Formula & Functional & Hole mass (harmonic mean over directions) [m_e] & Shear modulus (Hill average) [GPa] & Young's modulus (Hill average) [GPa] & Poisson's ratio (Hill average) & Longitudinal speed of sound in a polycrystal [km/s] \\
\hline
orthorhombic InS & DFT-PBEsol & 0.326 & 19.85 & 49.60 & 0.249 & 3.357 \\